DFT results

GaP (F-43m) with Sc on 3.12% of the Ga sites (7.7×10²⁰ cm⁻³), periodic array of neutral dopants, at the undoped r2SCAN lattice, no spin-orbit coupling; HSE06 on r²SCAN geometries (remark: not checked against measurements); energy of the conduction valley at L relative to the band edge (undoped host): 0.240 eV; change on doping in the energy of the conduction valley at L relative to the band edge: 0.075 eV; energy of the conduction valley at Γ relative to the band edge (undoped host): 0.508 eV